Compound; Space group; Method; Bulk modulus B0 [GPa]; experimental value
Nb₅MoSb₂; P4̄m2; DFT (r2SCAN); 190; -
Mn2O(SO4); I41/amd; r2SCAN+U; 110; -
LiTi₂Fe₂Rh₄Ga₃; P3̄m1; DFT-PBEsol; 200; -
Ni4AgZn4Al; P4/m; r2SCAN+rVV10; 161; -
Sr₂Ru₂O₇; Ima2; DFT (r2SCAN); 154; -
LiBa₃Sc₂InAs₂O₅; I4̄m2; DFT (r2SCAN); 78; -
tetragonal magnesium hydride; -; DFT (r2SCAN); 53; bulk modulus 45 GPa (TiO2 type)
MnFe₄N₅; I4̄m2; DFT-PBEsol; 296; -
V₉Os₃Ir₂B₂₂; P6̄m2; DFT (r2SCAN); 305; -
NaV₃O₅; Cmcm; DFT (r2SCAN); 163; -
MnAuGa; P6₃/mmc; DFT (r2SCAN); 105; -
V₃SnSb₂; P2₁/m; DFT (r2SCAN); 84; -
TiVAl₄; P4/nmm; DFT (r2SCAN); 127; -
Mg₆Sc₇Ti₅S₂₄; P3̄m1; DFT (r2SCAN); 78; -
CuTcO₃; Cc; r2SCAN+U; 211; -
Mo7S8; P-1; DFT (r2SCAN); 78; -